First-principles data

compound	symmetry	functional	result	observed
Sc3Te2Se2	C2/m	r2SCAN+rVV10	calculated electronic band gap 0.00 eV	-
GaFeU	Amm2	r²SCAN	G 46 GPa; Young's modulus 119 GPa	-
TbPO4	I41/amd	r²SCAN	density 5.82 g/cm^3; decomposition energy (negative if stable) -200 meV atom⁻¹	-
Lu7Ni2Te2	Imm2	r²SCAN	density 9.91 g/cm^3; decomposition energy (negative if stable) -8 meV atom⁻¹; E_coh 4.72 eV per atom; DOS at the Fermi level 0.69 per eV per atom	-
CrGe2	P6222	r²SCAN	maximum local moment m_max 2.97 μB; saturation magnetisation μ_0M_s 0.00 T; magnitude of the spin polarisation of the Fermi-level density of states 0.00 %; min(E_non-FM) − E_FM -179 meV per magnetic atom	-
VMg2N3(100)	Cmc21	r²SCAN	E_surf 1.38 J m⁻²	-
TaZrN(110)	P4/nmm	r2SCAN+rVV10	work function Φ 3.91 eV	-
PbSi7	P-43m	PBEsol	G 47 GPa; Young's modulus 117 GPa	-
BiPd2Te(10-11)	P-6m2	RPBE	E_surf 0.42 J m⁻²	-
Ba16O15Cl	Im-3m	r2SCAN0	net magnetic moment μ 0.00 μB/atom	-
MnF3	R-3c	r²SCAN	density 3.44 g/cm^3; E_coh 4.31 eV per atom; DOS at the Fermi level 0.047 per eV per atom	MnF3 (C2/c): cohesive energy = 4.12 eV per atom (heats of formation); MnF3 (triclinic, distorted rhombohedral, P-1): density = 3.66 g/cm³ (powder, X-ray diffraction)
GaFeGe	Fddd	r²SCAN	E_form 0.03 eV per atom	-